First-principles data

antiparallel bilayer of MgCl2 on ZrS2 with its upper layer shifted 5/12 of the cell's long diagonal from AbC CbA stacking, site labels read bottom to top with capitals for anions, layers strained to one common lattice, AbC AcB stacking at 1/3 by r²SCAN+rVV10 (remark: not checked against measurements) => energy relative to AbC AcB stacking 7.48 meV per unit cell, interlayer spacing between the facing atomic planes 3.153 Å, electrostatic potential step (vacuum above minus below) 81.5 mV
atomic Cl adsorbed on Si-terminated NbSi2(10-12) precovered with 3.9 N(CH3)2 per nm², 1.53 nm² cell by rev-vdW-DF2 (remark: the surface itself rearranges) => shortest bond from adsorbate Cl to surface Nb 2.51 Å
hydroxylated anatase TiO2 (001) facet with 4.7 singly coordinated OH groups per nm², C atom (in C8H20N2Ti; bonded to 3 H and C; one of 4 alike) of the adsorbed product of the step O-H* + O-Ti(NEt2)3* → (O)2Ti(NEt2)2* + HNEt2 (earlier: Ti(NEt2)4 binds at O-H and loses NEt2 as HNEt2), adsorbed at a surface density of 0.78 × 10¹⁴ per cm² by r²SCAN ΔSCF on r²SCAN+rVV10 geometries (remark: not checked against measurements; the real surface's full reconstruction is left out; the product may have lower forms) => core-level C 1s binding-energy shift (relative to C bonded to 3 H and C in gaseous Ti(NEt2)4) 0.24 eV, initial-state part of the C 1s shift (relative to C bonded to 3 H and C in gaseous Ti(NEt2)4) 0.96 eV, final-state (screening) part of the C 1s shift (relative to C bonded to 3 H and C in gaseous Ti(NEt2)4) -0.72 eV
amorphous multicomponent oxide with In, Ga and Zn cations in a mole ratio of 1:3:2, In atom (neighbours O at 2.12, 2.14, 2.20, 2.20, 2.21 and 2.25 Å; nearest metal In at 3.19 Å; 5.07 Å from the defect) at an O vacancy with one H 4.2 Å away (charge 0; as H on metal; the missing O was bonded to 2 In and 1 Ga; the metals nearest to the vacant site are Ga at 1.9 Å, Zn at 1.9 Å, Zn at 2.3 Å, In at 3.1 Å and Ga at 3.8 Å) by r²SCAN (remark: not checked against measurements; a learned potential made the glass; this method's Ga and In couplings were 30 to 70% too small in two measured radicals; the isotropic part lacks core polarization; this form is never the stable one in HSE06) => isotropic ¹¹⁵In hyperfine coupling 86.3 MHz, principal ¹¹⁵In hyperfine value (smallest in size) 83.9 MHz, principal ¹¹⁵In hyperfine value (middle in size) 84.0 MHz, principal ¹¹⁵In hyperfine value (largest in size) 91.2 MHz
amorphous oxide of Ga and Zn in the atomic ratio 5:1, O atom (neighbours Ga at 1.81 Å (which has 4 O), Ga at 1.88 Å (4 O), Ga at 1.88 Å (5 O)), defect-free, melt-quenched sample 5, broadened by 1 eV, energy scale aligned to the experimental peak of ZnO by r²SCAN with half a core hole (remark: such values missed their lab check; a learned potential made the glass) => onset of the O K-edge absorption (where the cross-section reaches 0.25 Mb) 533.32 eV, centroid of the O K-edge absorption (over 528 to 548 eV) 539.65 eV, peak energy of the O K-edge absorption (1st of 2 peaks) 536.3 eV, peak energy of the O K-edge absorption (2nd of 2 peaks) 538.3 eV
CoSi (space group P213), suspended (111)-oriented film, 0.76 nm in thickness,, top surface Co-terminated (cut 0.71 Å above the next Si layer), bottom surface different, 12 atomic layers, ordered N coverage of 3 nm⁻² on top only, 300 K, I ∥ [10-1], atomic-sphere projected by r²SCAN (remark: magnetic here, unlike the bulk, perhaps spuriously; functionals differ widely on its moments) => share of the ballistic conductance (layer 6 from the top, Si) 2.4 %, share of the ballistic conductance (layer 7 from the top, Co) 18.5 %, share of the ballistic conductance (layer 8 from the top, Si) 0.8 %, share of the ballistic conductance (layer 9 from the top, Co) 5.0 %, share of the ballistic conductance (layer 10 from the top, Si) 2.8 %, share of the ballistic conductance (layer 11 from the top, Co) 20.1 %
Mo3Si (space group Pm-3n), Cr3Si-type structure, in tension along [100], other stresses relaxed by PBEsol => true tensile stress (at 1% tensile strain) 4.13 GPa, true tensile stress (at 2.5% tensile strain) 9.75 GPa, true tensile stress (at 5% tensile strain) 17.7 GPa, true tensile stress (at 7.5% tensile strain) 24.1 GPa, true tensile stress (at 10% tensile strain) 29.2 GPa, true tensile stress (at 12.5% tensile strain) 33.1 GPa
(101) surface of α-cristobalite SiO2 with 4.9 Q³ silanols per nm², reaction O-SiMe2Cl* + H2O → O-SiMe2(OH)* + HCl (co-reactant's ligand exchange; following O-H* + SiMe2Cl2 → O-SiMe2Cl* + HCl; the grafted Si is bonded to one O of the surface), calculated in a cell of 1.63 square nanometers by rev-vdW-DF2//r²SCAN+rVV10 (remark: not checked against measurements) => adsorption energy before reaction (negative if bound) -0.71 eV, reaction energy (from the separated reactants to the separated products) -0.15 eV, reaction energy (from the separated reactants to the adsorbed products, before desorption) -0.63 eV, desorption energy of the gaseous product 0.47 eV
rocksalt MgO, Re on the Mg site (ReMg), defect charge -1, conc. 1E20 cm-3, temp. 300 K, relaxation-time approx., w/o free-carrier scattering by HSE06 (partly with r²SCAN force constants) + T-matrix and Boltzmann transport (remark: the same calculation in r2SCAN missed its lab check on dopants that give free carriers; the defect's scattering is probably a little low) => phonon frequency (below which 50% of the heat is carried) 6.9 THz, phonon mean free path (below which 50% of the heat is carried) 16 nm
Ge (space group Fd-3m), ordered alloy with P on 1 of 16 Ge sites, neutral Ge15P cell of symmetry F-43m, in shear on (111) along [11-2], other stresses relaxed by RPBE (remark: not checked against measurements; earlier instabilities weren't tested) => ideal shear strength (first peak of the true stress) 4.33 GPa, engineering shear strain at the peak stress 35 %, change in the ideal shear strength from the pure host's -12.3 %
surface obtained by adding 3.1 F atoms per nm² to bare Al(100), recoil ejection of F from the surface, 1.27 nm² slab at 0 K, outermost F launched along the outward normal, 1 bond to substrate Al by r²SCAN molecular dynamics (remark: not checked against measurements) => outward kinetic energy left to the F once it has escaped (estimated after a recoil of 8.192 eV) 0.21 eV, outward kinetic energy left to the F once it has escaped (estimated after a recoil of 10.12 eV) 2.46 eV
gaseous S(OtBu)2, name: bis(tert-butoxo)sulfur by ωB97M-V without VV10//ωB97X-D3(BJ) (remark: not checked against measurements) => mean static electronic polarizability 19.4 Å³
IrSi (space group Pnma), Hf diffusion by exchange with a vacancy, Ir sublattice, paired with V_Ir, lattice parameters b < a < c by r²SCAN (remark: this method missed its lab check) => activation energy of diffusion at a fixed vacancy concentration 2.44 eV
amorphous oxide of In and Ga in the atomic ratio 1:2, O atom (bonded to 1 In and 2 Ga at 1.85 to 2.18 Å), sample 6, generated by quenching, no defect introduced by r²SCAN with semicore states (remark: such values missed their lab check; a learned potential made the glass) => quadrupole coupling C_Q of ¹⁷O 4.29 MHz
wurtzite AlN (space group P63mc), Li on Al's site next to O on N's site, charge +1, spin 1, about Cs symmetry, nucleus: Al with 4 N at 1.87 to 1.89 Å, 1.89 Å from the atom with the most spin, mean of 2 alike, the higher in isotropic coupling's size of 2 such by r²SCAN on HSE06 geometries (remark: the isotropic part lacks core polarization) => isotropic ²⁷Al hyperfine coupling a -13.0 MHz, axial ²⁷Al hyperfine coupling b (A∥ = a + 2b) 0.33 MHz
amorphous multicomponent oxide with In, Ga and Zn cations in a mole ratio of 1:3:6, Zn atom (bonded to 4 O; 2.81 Å from the defect) at an O vacancy holding two H (charge 0; as two H on metals; the missing O was bonded to 1 Ga and 3 Zn; nearest metals Ga at 1.6 Å, Zn at 2.1 Å, Zn at 2.2 Å, Zn at 2.7 Å and Zn at 3.4 Å) by HSE06 on r²SCAN geometries (remark: such values missed their lab check; a learned potential made the glass) => quadrupole coupling C_Q of ⁶⁷Zn 10.9 MHz
rutile SnO2 (space group P42/mnm), Al on Sn's site next to Nb on Sn's site, charge +1, spin 1/2, about Cs symmetry, nucleus: O with 1 Al at 2.03 Å and 2 Sn at 2.22 to 2.25 Å, with the most spin by r²SCAN on HSE06 geometries (remark: in a test radical the isotropic part was over 25% off the all-electron value) => isotropic ¹⁷O hyperfine coupling a -84.0 MHz, axial ¹⁷O hyperfine coupling b (A∥ = a + 2b) -103 MHz
F_O defect in amorphous InGaZnO4, O site with bonds of 1.85 Å to Ga, 2.05 Å to Zn, and 2.16 and 2.55 Å to In before substitution by HSE06 (remark: a learned potential made the glass; not checked against measurements; one site in one model) => Fermi level, counted upwards from the conduction band minimum, at which the ion takes two electrons and parts into a neutral O vacancy and a distant ion (charge +1) 0.61 eV
aqueous cleavage of the Ge-O bond of Ge(GeH3)3-OGeH3 (a cluster model of germanium's native oxide) by H2O2 (keeping its O-O bond), 3 more waters included explicitly, 1 mol dm⁻³ etchant, proceeds directly with no adduct by ωB97M-V/SMD//B3LYP-D4 (remark: this method missed its lab check; the change with temperature is unreliable; rough, as its top isn't a saddle) => Gibbs energy barrier at 80 °C (largest rise from the reactants or any minimum reached first) 118.4 kJ/mol, log10 of the Eyring rate per bond in s⁻¹ (80 °C, 1 mol/L of etchant) -4.6
ZrC (space group Fm-3m), Cr diffusion by exchange with a vacancy, substitutional on the Zr site, paired with V_Zr by PBEsol on r²SCAN geometries (remark: not checked against measurements) => solute-vacancy binding energy (positive if they attract) 2.15 eV
Si-rich a-SiN:H with 13 at.% H (Si52N56H16 model), reaction Si-H + H2 → Si-H + H2 of one molecule with one Si-H bond, attacked site SiH_1N_2Si_1, representative 1.46 Å bond, leaving H bound to 1 Si by transition-state theory on r²SCAN+rVV10 (remark: not checked against measurements; the glass is a bond-switching model; other bonds change too; no tunnelling or back reaction) => log10 of the prefactor in s⁻¹ (including the zero-point term, 900 °C) 11.6
pristine (-111) facet of m-HfO2, surface Hf atom (bonded to 6 O, and to F of the adsorbate; 1.3 Å below the adsorbate-free surface's top heavy atom; one of 4 alike) beside the adsorbed product of the step WF6 → WF5* + F*, adsorbed at a surface density of 0.76 × 10¹⁴ per cm² by r²SCAN ΔSCF on r²SCAN+rVV10 geometries (remark: its lab check passed, but had no case like this; its calibration, in a metal, may not carry over; the product may have lower forms; less sure for a transition metal in a compound) => core-level Hf 4f7/2 binding energy (from the vacuum level of the adsorbate-free surface, calibrated to one measured line) 21.75 eV
surface reaction Ni(tmeda)Cl2(a) + Al(C2H5)2(a) → Ni(tmeda)Cl(a) + Al(C2H5)2Cl(a) on a slab of Al-terminated NiAl(100), tmeda: tetramethylethylenediamine by rev-vdW-DF2 (remark: this method puts whole depositions too far uphill) => reaction energy (each species adsorbed separately) -0.07 eV
germanium-doped γ-InSe, R3m, with Ge substituting for 2% of the In atoms (3.4×10²⁰ /cm³), layered bulk, q = 0 dopants in a periodic supercell, site adjacent to 3 Se and 1 In on the +z side of its layer, cell fixed at the host r2SCAN+rVV10 lattice, dopant site 3m, spin-orbit coupling not included by LAK on r²SCAN+rVV10 geometries (remark: not checked against measurements; another form is close in energy, and other methods may prefer it; the conduction band edge is ill-defined) => shift on doping of the lowest level into which the conduction band edge splits (majority spin) -0.457 eV, spectral weight of the lowest level into which the conduction band edge splits (majority spin) 31 %, shift on doping of the second-lowest level into which the conduction band edge splits (majority spin) 0.133 eV, spectral weight of the second-lowest level into which the conduction band edge splits (majority spin) 68 %